DFT results

the tungsten titanium silicide WTiSi$_2$ (Imm2, #44) (uniaxially strained by +0.5% along [001]) was studied in DFT-PBE, where its calculated energy band gap equals 0.00 eV.
Within DFT (LDA), the silver copper selenide Ag$_2$Cu$_3$Se$_4$ (P$\bar{4}$3m, #215) ((001) plane strained biaxially by -0.8%) is found to have a calculated energy band gap of 0.00 eV.
zinc silicon nitride (R3m, #160) (under biaxial strain of -3% in the (0001) plane, other dimensions fixed) was studied in DFT-PBE, where its calculated energy band gap equals 0.86 eV.
Within DFT-PBEsol, yttrium(III) oxide (R$\bar{3}$c, #167) (at a pressure of 2 GPa) is found to have a calculated energy band gap of 4.40 eV. As measured, Y2O3 (cubic, Ia-3) at ambient pressure has a band gap of 5.6 eV.
Within DFT (LDA), the titanium tungsten oxide TiWO$_5$ (I4mm, #107) is found to have a calculated energy band gap of 0.65 eV.
Within DFT-r2SCAN, W$_3$MoTeSe$_7$ (Pm, #6) ((001) plane strained biaxially by -3%) is found to have a calculated energy band gap of 0.00 eV.
intermetallic FePt$_3$ (P4/mmm, #123) was studied in PW91, where its calculated energy band gap equals 0.00 eV.
W$_3$GeSi$_5$ (Cm, #8) (uniaxially strained by -1.5% along [010]) was studied in DFT (LDA), where its calculated energy band gap equals 0.00 eV.
MgSO (R3m) was studied in vdW-DF, where its calculated energy band gap equals 0.00 eV.
Within WC, the platinum mercury phosphide Pt$_5$HgP (P4/mmm, #123) ((001) plane strained biaxially by +3.6%) is found to have a calculated energy band gap of 0.00 eV.
Within HSE06@PBE, the sodium tantalum niobium oxide Na$_2$TaNbO$_6$ (Pmm2, #25) is found to have a calculated energy band gap of 3.88 eV.
Within DFT-PBE, intermetallic Ni$_2$Co$_3$Al$_3$ (P4mm, #99) is found to have a calculated energy band gap of 0.00 eV.
Within MS2, PdAuAg6 (P4/mmm) (-2% uniaxial strain along [001]) is found to have a calculated energy band gap of 0.00 eV.
the lithium copper tin sulfide Li$_2$Cu$_2$SnS$_4$ (I$\bar{4}$2m, #121) was studied in DFT-PBEsol, where its calculated energy band gap equals 0.30 eV.
V$_2$GeO$_4$F$_2$ (Pnma, #62) was studied in HSEsol, where its calculated energy band gap equals 2.57 eV.
Within LAK, the lead hafnium tin oxide Pb$_2$HfSnO$_6$ (P4/mmm, #123) (at a pressure of 10 GPa) is found to have a calculated energy band gap of 3.27 eV.